First-principles data

Task: estimate the ωB97X-D3(BJ) result for gaseous Ir(CO)(NH3)⁻ (singlet, anion of: ammine(carbonyl)iridium).
Answer: Ir–C distance 1.768 angstrom, Ir–N distance 2.147 angstrom and C–Ir–N valence angle 180 deg

Q: What does optB88-vdW//rev-vdW-DF2 give for the elementary step RuO(acac)* → O* + Ru(acac)* over Ru(10-15) (acac: acetylacetonate) (remark: this method puts whole depositions too far uphill)?
A: The surface reaction energy ΔE, each adsorbate in its own cell is -0.29 eV.

Q: What does r2SCAN on r2SCAN+rVV10 geometries give for a surface C atom (bonded to 3 H, and to O of the adsorbate; 0.9 Å above the adsorbate-free surface's top heavy atom) beside reacted O2 (turned into CH3O2 (with CH3 from the slab, on Si)) on α-cristobalite SiO2(101) with 4.9 Si-CH3 per nm² (coverage 0.61 per nm²) (remark: other products may be lower)?
A: The net Bader charge of the carbon atom in the ground state is 0.52 e and the Bader charge on C in the core-hole state, including the charge of the hole is -0.57 e.

Task: estimate the DFT (r2SCAN) result for S substituting for Si at the coincidence interface of tetragonal MoSi2(110) with N-terminated wurtzite AlN(000-1) (substituting for Si 0.8 Å from the interface plane, one solute atom per 0.71 nm², matched at 4:9 surface cells, rotated by 0.1°, AlN strained by -2.8% and -3.1%) (remark: not checked against measurements; an idealized interface, with no sites tried inside the AlN).
Answer: solute binding energy relative to a substitutional site in bulk MoSi2, negative if bound -1.35 eV

Task: estimate the ωB97M-V//ωB97X-D3(BJ) result for the gas-phase ion-pair formation e⁻ + Mg(vinyl)Cl → MgCl⁻ + C2H3⁺ + e⁻ (remark: not checked against measurements).
Answer: 0 K thermochemical limit for the reaction 9.95 eV

Task: estimate the PBEsol on r2SCAN geometries result for Al_i diffusion in NiSi (nickel monosilicide) (Pnma) (axes b < a < c) (remark: not checked against measurements).
Answer: diffusion barrier along [010] 1.57 eV, migration barrier within the (100) plane 1.91 eV, 3D migration barrier 1.91 eV, solution energy at the highest saddle point, relative to bulk Al 3.78 eV, relative energy of the true interstitial configuration, referenced to the most stable configuration with the atom on a host site 0.75 eV and diffusion barrier between interstitial sites, excluding paths that rest on a host atom's site 1.16 eV

Q: What does DFT (r2SCAN) give for a Ga atom (with a share of the trapped electrons; neighbours O at 1.90, 1.91 and 1.95 Å; nearest metal Zn at 2.36 Å; 3.81 Å from the defect) at an O vacancy holding one H (charge -1; as H on metal; the missing O was bonded to 2 In, 1 Ga and 1 Zn; nearest metals Ga at 1.8 Å, In at 1.9 Å, Zn at 2.6 Å, In at 3.0 Å and Ga at 3.6 Å) in amorphous In-Ga-Zn-O (In:Ga:Zn = 1:3:2) (remark: a learned potential made the glass; it may ionize in a larger cell; metals trap two of the electrons, and in HSE06 such forms are almost never as stable as charge +1)?
A: The change in s-orbital occupation in the atomic sphere relative to the same atom in the defect-free structure is 0.13.

Task: estimate the harmonic transition-state theory on RPBE//rev-vdW-DF2 result for the surface dissociation step C2H2* + * → CHC* + H* on Hf/N-terminated HfN(100).
Answer: base-10 logarithm of the reactive sticking coefficient at 300 °C -0.1

Task: estimate the RPBE//r2SCAN+rVV10 result for the removal of one surface atom as NiCl2(g) on clean Ni(111) surface after uptake of 4.8 Cl atoms/nm² (0.62 nm² cell) (remark: not checked against measurements; an upper bound; its electronic state is in doubt).
Answer: lowest removal energy found among the sites, with any ligands supplied by the surface 3.34 eV

Q: What does ωB97M-V//r2SCAN+rVV10 give for the reaction [C5H7O2]* + HfCl4 → Cl* + [C5H7O2]HfCl3* at a full inhibitor layer of acetylacetone (enol) (bound by Hacac + OH* → C5H7O2* + H2O; 3.6 per nm²) on amorphous Al2O3 surface with an OH density of 7.2 nm⁻² (1.11 nm² cell) (remark: not checked against measurements; an unconfirmed saddle; one patch of a glass that a learned potential made; the slab has a lower form)?
A: The energy of the transition state with respect to the separated reactants is -0.46 eV and the E_a from the adsorbed state is 1.28 eV.

Q: What does DFT-PBEsol give for the band of the N-C stretch of CH2 bonded to C and N (mixed with the N-C stretch of CH3 bonded to N; rock of CH3 bonded to C; 2 modes per cell) at the reacting site after the step N-H* + Hf(NEtMe)4 → N-Hf(NEtMe)3* + HNEtMe on β-Si3N4(0001) with 6.0 NH2 and 6.0 NH per nm² (1.5 nm² cell) (remark: such values missed their lab check in r2SCAN+rVV10; the product may have lower forms)?
A: The intensity-weighted centroid of the harmonic frequencies is 1150 cm⁻¹.

Q: What does rev-vdW-DF2 give for *CCHCHCHCCHCH2CO → *CCHCHCHCCCH2CO + *H over Rh(211) (remark: not checked against measurements)?
A: The surface reaction energy ΔE, each adsorbate in its own cell is -0.10 eV.